Q: What does WC give for the potassium lithium selenide KLiSe in No. 187?
A: The minimum optical phonon frequency ω_min at the Γ point (imaginary modes negative) is 104.9 cm⁻¹.

Q: What does SevenNet-l3i5 (machine-learned potential) give for L12 Pt3Ag in Pm-3m (+2.4% biaxial strain in the (001) plane, other dimensions held)?
A: The minimum optical phonon frequency ω_min at the Γ point (imaginary modes negative) is 80.54 cm⁻¹.

Q: What does r²SCAN give for GeSnSSe in No. 8 (remark: doubtful: it relaxed to a cell whose proportions differ from the given one's by over 8%)?
A: The minimum optical phonon frequency ω_min at the Γ point (imaginary modes negative) is 42.98 cm⁻¹, the orientationally averaged electronic relative permittivity εr,∞ is 10.86 and the polarization-averaged long-wavelength refractive index is 3.295.

Task: estimate the PET-MAD-S 1.6 (machine-learned potential) result for intermetallic YCu₂Sn in No. 225.
Answer: minimum optical phonon frequency ω_min at the Γ point (imaginary modes negative) 121.4 cm⁻¹

Q: What does HSE06+D3 give for BiSeBr in No. 11 (strained +1.12% in shear between [010] and [100])?
A: The minimum optical phonon frequency ω_min at the Γ point (imaginary modes negative) is 31.36 cm⁻¹.

Q: What does SevenNet-l3i5 (machine-learned potential) give for intermetallic Cu₂Co₂PtNi in No. 123 (under biaxial strain of -1% in the (001) plane)?
A: The minimum optical phonon frequency ω_min at the Γ point (imaginary modes negative) is 74.19 cm⁻¹.

Task: estimate the r²SCAN result for the zinc lead sulfide ZnPb₂S₃ in No. 71.
Answer: minimum optical phonon frequency ω_min at the Γ point (imaginary modes negative) -128.8 cm⁻¹

Q: What does SevenNet-l3i5 (machine-learned potential) give for Ba2CuAuO4 in C2/m?
A: The minimum optical phonon frequency ω_min at the Γ point (imaginary modes negative) is 20.08 cm⁻¹.

Task: estimate the GGA-PBEsol result for FeAuF6 in R-3.
Answer: minimum optical phonon frequency ω_min at the Γ point (imaginary modes negative) 70.61 cm⁻¹

Q: What does HSE give for Ti4TaCu3 in P4/mmm (remark: doubtful: it relaxed to a cell whose proportions differ from the given one's by over 8%)?
A: The minimum optical phonon frequency ω_min at the Γ point (imaginary modes negative) is 60.39 cm⁻¹.

Task: estimate the PBEsol+D3(BJ) result for the lithium gallium aluminum selenide Li₂GaAlSe₄ in No. 121.
Answer: minimum optical phonon frequency ω_min at the Γ point (imaginary modes negative) 75.61 cm⁻¹

Task: estimate the HSE result for intermetallic TiRu₂AgAl₂ in No. 65.
Answer: minimum optical phonon frequency ω_min at the Γ point (imaginary modes negative) 128.4 cm⁻¹

Task: estimate the GGA-PBEsol result for L12 Mn3Ge in Pm-3m (-2% biaxial strain in the (001) plane).
Answer: minimum optical phonon frequency ω_min at the Γ point (imaginary modes negative) 189.7 cm⁻¹

Q: What does GGA-PBEsol give for LaBN2 in R-3m (-2.25% biaxial strain in the (10-10) plane)?
A: The minimum optical phonon frequency ω_min at the Γ point (imaginary modes negative) is 215.0 cm⁻¹, the average κL at 300 K is 13.25 W/(m·K), the lattice thermal conductivity perpendicular to the c axis at 300 K is 13.99 W/(m·K), the κL,c(300 K) is 11.77 W/(m·K) and the average κL at 300 K (isotopically pure) is 13.28 W/(m·K).

Q: What does r2SCAN+D3(BJ) give for GeSnS3Te in P3m1 (-1.5% biaxial strain in the (0001) plane)?
A: The minimum optical phonon frequency ω_min at the Γ point (imaginary modes negative) is 24.84 cm⁻¹.

Task: estimate the PET-OMat-S (machine-learned potential) result for Cd₃ZnS₃Te in No. 156 (under biaxial strain of -1.5% in the (0001) plane).
Answer: minimum optical phonon frequency ω_min at the Γ point (imaginary modes negative) 25.81 cm⁻¹